With r²SCAN, we obtain for Na$_{2}$Cu$_{2}$B$_{12}$O$_{21}$ in #15 a net moment of 0.00 μB per atom.
Calculations on AgScCr2O7 in C2 with r2SCAN+U yield a net moment of 0.18 μB per atom.
With r²SCAN, we obtain for NpCuPO in #129 a net moment of 0.00 μB per atom.
Calculations on C$_{10}$H$_{14}$CoN$_{8}$O$_{2}$ in #2 with r2SCAN+rVV10 yield a net moment of 0.00 μB per atom.
Calculations on Zr2VFe3 in P63/mmc with r²SCAN yield a net moment of 0.63 μB per atom.
Calculations on Cs$_{2}$Cu$_{2}$P$_{6}$O$_{18}$·8H$_{2}$O in #2 with r2SCAN+U yield a net moment of 0.02 μB per atom.
With r2SCAN+rVV10, we obtain for LiBaPu$_{2}$Br$_{8}$ in #10 a net moment of 0.92 μB per atom.
With r2SCAN+U, we obtain for Cs$_{2}$LiVF$_{6}$ in #12 a net moment of 0.20 μB per atom.
Calculations on AcMo$_{3}$(BO$_{3}$)$_{4}$ in #155 with r2SCAN+U yield a net moment of 0.00 μB per atom.
With r2SCAN+rVV10, we obtain for CdNpBr$_{6}$ in #12 a net moment of 0.00 μB per atom.
Calculations on Tl$_{2}$NiPtO$_{6}$ in #12 with r2SCAN+U yield a net moment of 0.00 μB per atom.
Calculations on Sc$_{2}$MgZr$_{3}$ in #63 with r²SCAN yield a net moment of 0.25 μB per atom.
With r2SCAN+U+rVV10, we obtain for K$_{2}$Tl$_{2}$CrCl$_{6}$ in #12 a net moment of 0.36 μB per atom.
With r²SCAN, we obtain for Pu(NO$_{2}$)$_{3}$ in #160 a net moment of 0.00 μB per atom.
Calculations on SrNi2Ir3 in P6/mmm with r²SCAN yield a net moment of 0.00 μB per atom.
Calculations on Ag$_{7}$PbF$_{12}$ in #8 with r²SCAN yield a net moment of 0.15 μB per atom.